Calculated properties

Compound & System & Method & Remark & Result \\
\hline
tetragonal P42/nmc phase of Hf0.5Zr0.5O2 with Al (6.25% of cation sites) and Ge (3.12% of cation sites), charge-balanced by vacancies on 1.56% of the O sublattice & stress-free, one quasi-random Zr15Hf14Al2GeO63 cell & LDA & not checked against measurements; the tetragonal cell is distorted, and is tetragonal only on average & computed band gap (counting any defect levels) 3.9 eV \\
superlattice of alternating rutile TiO2 and SnO2 layers in the (100) orientation & 3 and 1 cation planes in turn, stress-free, space group P2 & HSE06 on r2SCAN+rVV10 geometries & not checked against measurements & computed band gap 3.5 eV \\
tetragonal (P42/nmc) ZrO2 with Sc on 3.12% of the cation sites and Ta on 3.12% of the cation sites & stress-free, one quasi-random Zr30ScTaO64 cell & HSE06 on r2SCAN+rVV10 geometries & not checked against measurements & computed band gap (counting any defect levels) 5.6 eV \\
Ca/Hf co-substituted wurtzite Al0.67Sc0.33N with cation-site fractions of 2.08% Ca and 2.08% Hf & stress-free, one quasi-random Al30Sc16HfCaN48 cell & HSE06 on r2SCAN+rVV10 geometries & this method missed its lab check & computed band gap (counting any defect levels) 4.6 eV \\